{"compound": "trigonal Ag2 As1 I1 Pb1", "space_group": "P3m1", "system": "-1.5% biaxial strain in the (0001) plane", "method": "MACE-MPA-0 (machine-learned potential)", "strain energy per atom [meV atom⁻¹]": 2.053, "mean in-plane stress σ∥ (positive = tensile) [GPa]": -0.759}
{"compound": "trigonal N2 Si1 Zn1", "space_group": "P3m1", "system": "+1% uniaxial strain along [0001], other dimensions held", "method": "GGA-PBE", "strain energy per atom [meV atom⁻¹]": 1.137, "stress along the uniaxial loading direction (positive for tension) [GPa]": 3.257}